Calculated properties

Q: What does DFT-PBEsol give for ordered AmOBr$_{0.5}$Cl$_{0.5}$ in P4mm (+3% equibiaxial strain in (100))?
A: The c is 7.295 Å, the density is 9.246 g cm⁻³, the average distance from each atom to its closest neighbor is 2.560 Å, the shortest Br–neighbor distance in the first coordination shell is 3.205 Å, the longest center-to-vertex distance in the Br coordination polyhedron is 3.488 Å and the ε$_{zz}$ (z normal to the (100) plane) is -1.991 %.